Computed values

Compound, Symmetry, System, Functional, Remark, Quadrupole coupling eQVzz/h of ¹⁴N [MHz], Net spin on the atom (in its Voronoi cell) [electrons]
wurtzite AlN, P63mc, "Be on Al's site next to Zn on Al's site, charge -1, spin 1/2, about Cs symmetry, nucleus: N with 3 Al at 1.85 to 1.88 Å and 1 Zn at 1.98 Å, 3.36 Å from the atom with the most spin, mean of 2 alike", r2SCAN on HSE06 geometries, -, 0.89, 0.042
wurtzite GaN, P63mc, "S on N's site next to a vacancy of Ga, charge +1, spin 3/2, about C3v symmetry, nucleus: N with 3 Ga at 1.93 to 1.94 Å, with the most spin, mean of 3 alike", r2SCAN on HSE06 geometries, the ground state is unsure, 3.95, 0.825